Computed values

Task: estimate the hybrid DFT (HSE06) result for MgZn2Cr3O8 in R-3m, rhombohedral.
Answer: maximum magnitude of the atomic-sphere moment μ(Cr) 2.56 μ_B

Q: What does r²SCAN + spin-orbit coupling give for CrNiPt2 in P4/mmm, tetragonal?
A: The magnetic anisotropy constant K is -12.6 MJ/m³ and the magnetic anisotropy energy (MAE) is -2.1 meV per magnetic atom.

Task: estimate the r²SCAN + spin-orbit coupling result for TaNi5Pt6 in Cmmm, orthorhombic.
Answer: orbital moment of Ta for a-axis magnetisation -0.016 μ_B and orbital moment per Ta atom (M ∥ c) -0.019 μ_B

Task: estimate the r²SCAN+U+rVV10 result for Mo2SbO8 in C2/m, monoclinic.
Answer: abs(m_spin) on Mo (SOC) 0.23 μ_B

Task: estimate the r²SCAN+rVV10 with HSE06 band edges result for monoclinic Te2O5(001) on cubic CdS(110).
Answer: valence band offset ΔEv (positive if lower in CdS) -1.66 eV and conduction band offset ΔEc (positive if lower in CdS) -0.44 eV

Q: What does r²SCAN + spin-orbit coupling give for Ca2Fe5B4 in Fmmm, orthorhombic?
A: The magnetic anisotropy constant K is 0.43 MJ/m³, the magnetic anisotropy energy (MAE) is 0.071 meV per magnetic atom, the anisotropy field is 3.0 T, the magnetic hardness parameter κ is 2.04 and the theoretical maximum energy product is 26 kJ/m³.

Task: estimate the r²SCAN with HSE06 band edges result for a cobalt interstitial defect in hafnia in Pca21, orthorhombic.
Answer: zero-phonon line (ZPL) for electron capture at q = +2 3.50 eV

Q: What does r²SCAN + spin-orbit coupling give for TlMnScS3 in Cmcm?
A: The orbital magnetic moment of manganese with spins along [−0.13 1 0] is 0.009 μ_B and the orbital moment per Mn atom (M ∥ c) is 0.005 μ_B.

Task: estimate the DFT (r2SCAN) result for Pd5PtGa2 in Pbam.
Answer: main component Vzz of the EFG tensor at Pt -11.8 ×10²¹ V/m² and η of the EFG at Pt 0.15

Task: estimate the DFT (r2SCAN) result for the Mössbauer hyperfine parameters of 189Os in NdOs2B2 in Fddd, orthorhombic.
Answer: electric quadrupole interaction parameter eQV_zz for osmium 24.26 mm/s, main component Vzz of the EFG tensor at Os 34.1 ×10²¹ V/m² and η of the EFG at Os 0.53

Task: estimate the r²SCAN + spin-orbit coupling result for Mn2Co4GaGe in R-3m, rhombohedral.
Answer: orbital moment per Mn atom (M ∥ c) 0.017 μ_B and orbital moment of Mn for a-axis magnetisation 0.017 μ_B

Q: What does r²SCAN + spin-orbit coupling give for n-type carriers in La2CrO6 in C2/c, monoclinic (remark: The electrons are so heavy that they may hop rather than move in bands, which the calculation assumes)?
A: The max. power factor/τ (T = 300 K) is 12 ×10¹⁰ W/(m K² s).

Task: estimate the r²SCAN+rVV10 with HSE06 band edges result for R-3m GeSb2Te4(0001) on F-43m AlP(110) (remark: this method missed its lab check).
Answer: conduction band offset ΔEc (positive if lower in AlP) -1.12 eV

Q: What does DFT (r2SCAN) give for Ba2YBiO6 in R-3 (at 300 K)?
A: The percent of heat-carrying phonon scattering due to four-phonon processes is 28 and the Wigner coherence term as a percentage of total κL is 25.

Task: estimate the DFT (r2SCAN) result for AgSc(SeO4)2 in C2/m, monoclinic.
Answer: square root of the per-axis mean-square displacement (MSD) of Ag at 0 K 0.055 angstrom, square root of the per-axis mean-square displacement (MSD) of Sc at 0 K 0.045 angstrom, square root of the per-axis mean-square displacement (MSD) of Se at 0 K 0.039 angstrom and square root of the per-axis mean-square displacement (MSD) of O at 0 K 0.067 angstrom

Task: estimate the r²SCAN with HSE06 band edges result for La on Ba's site in Ba5SrO6 in C2/m (site 4g at 0 0.34 0, in the growth that favours it most) (remark: further charges may be stable).
Answer: defect formation energy with EF halfway between the VBM and CBM -1.64 eV

Q: What does r²SCAN + spin-orbit coupling give for Fe3Ir in I4/mmm?
A: The orbital moment per Ir atom (M ∥ c) is 0.068 μ_B and the orbital moment of Ir for a-axis magnetisation is 0.103 μ_B.

Task: estimate the r²SCAN+rVV10 result for Ba5Sb2P in Pnma.
Answer: net magnetic moment μ 0.00 μ_B/atom

Task: estimate the r²SCAN with HSE06 band edges result for Ta on Zr's site in Zr3N4 in Pnma (site 4c at 0.07 0.25 0.12, in equilibrium with the phases into which the crystal would decompose) (remark: further charges may be stable).
Answer: defect formation energy with EF halfway between the VBM and CBM -0.63 eV

Task: estimate the DFT (r2SCAN) result for CeP in Cmmm.
Answer: minimum cerium–phosphorus bond distance d_min 3.00 angstrom

Task: estimate the r²SCAN+rVV10 result for SnS on BiI3.
Answer: interfacial dipole shift -0.006 eV

Q: What does DFT (r2SCAN) give for Mg5Ni in C2/m, monoclinic?
A: The avg. Bader charge (Ni) is -4.72 e.

Q: What does r²SCAN+rVV10 shifted to the HSE06 gap give for SrSnTeSe in Pmm2, orthorhombic?
A: The refractive index n (λ = 589 nm) is 3.05.

Q: What does DFT (r2SCAN) give for the Mössbauer hyperfine parameters of 197Au in SrAuAl in P-6m2, hexagonal?
A: The Mössbauer quadrupole splitting of gold is 3.68 mm/s, the main component Vzz of the EFG tensor at Au is 34.7 ×10²¹ V/m² and the η of the EFG at Au is 0.00.